With PBEsol0, we obtain for Tl3Al2GaSe4Te2 (Cm) (remark: doubtful: it includes the strain energy of another functional's geometry) an energy relative to the composition-weighted average of Tl3Ga3Se4Te2 and Tl3Al3Se4Te2 in their Cm forms of -16.03 meV per atom.